DFT results

compound & case & theory & remark & result \\
\hline
α-cristobalite SiO$_2$(101) with a single-silanol density of 4.9 nm⁻² & band of the rock of CH3 bonded to C (mixed with the twist of CH2 bonded to C and Mo; the higher in wavenumber of 2 such; one mode per cell) at the reacting site after the step O-MoCl4* + BEt3 → O-MoEtCl3* + BEt2Cl (earlier: MoCl5 binds at O-H and loses Cl as HCl), 1.6 nm² surface cell & rev-vdW-DF2 & not checked against measurements; the product may have lower forms & infrared intensity I$_⊥$ (per cell, field perpendicular to the surface plane) 0.0 km/mol \\
β-Si$_3$N$_4$(0001) functionalized with NH$_2$ at 6.0/nm² and NH at 6.0/nm² & band of the antisymmetric C-H stretch of CH3 bonded to C (4 modes per cell) at the reacting site after the step Ru(dmbd)(CO)3 → Ru(dmbd)(CO)2* + CO (dmbd = 2,3-dimethylbutadiene), 1.5 nm² surface cell & rev-vdW-DF2 & not checked against measurements; the product may have lower forms & infrared intensity I$_⊥$ (per cell, field perpendicular to the surface plane) 8.1 km/mol \\
clean Ru(0001) & band of the rock of CH2 bonded to three Ru (mixed with the wag of CH2 bonded to three Ru; one mode per cell) at the reacting site after the step Me* → CH2* + H* (earlier: Me is adsorbed alone), 1.0 nm² surface cell & PBEsol & not checked against measurements; the product may have lower forms & infrared intensity I$_⊥$ (per cell, field perpendicular to the surface plane) 0.5 km/mol \\
clean Ir(111) & band of the Ir-O stretch of O bonded to Ir and Ru (2 modes per cell) at the reacting site after the step RuO4 → RuO3* + O*, 1.0 nm² surface cell & rev-vdW-DF2 & not checked against measurements; the product may have lower forms & infrared intensity I$_⊥$ (per cell, field perpendicular to the surface plane) 2.8 km/mol \\
Si(100)-(2×1), with one H on each dimer atom & band of the antisymmetric C-H stretch of CH3 bonded to C (4 modes per cell) at the reacting site after the step Si-H* + Hf(MeCp)2Me(OMe) → Si-Hf(MeCp)2(OMe)* + CH4, 1.2 nm² cell & PBEsol & not checked against measurements; the product may have lower forms & infrared intensity I$_⊥$ (per cell, field perpendicular to the surface plane) 4.3 km/mol \\
bare Mo(110) & band of the C-C stretch of CH bonded to two C and Mo (mixed with the bend of CH bonded to two C and Mo; the highest in wavenumber of 3 such; one mode per cell) at the reacting site after the step C5H5* → C5H4* + H* (earlier: Cp is adsorbed alone), 1.1 nm² cell & PBEsol & not checked against measurements; the product may have lower forms & infrared intensity I$_⊥$ (per cell, field perpendicular to the surface plane) 0.0 km/mol \\
amorphous InGaZnO4 with 6.9 OH per nm² & band of the O-H stretch of OH bonded to Ga and In (one mode per cell) at the reacting site before the step O-H* + Si(OEt)4 → O-Si(OEt)3* + EtOH, 1.2 nm² cell & PBEsol & not checked against measurements; one small patch, and a learned potential made the glass; rough, from few k-points & integrated IR absorption intensity per cell, summed over both in-plane polarisations 37 km/mol \\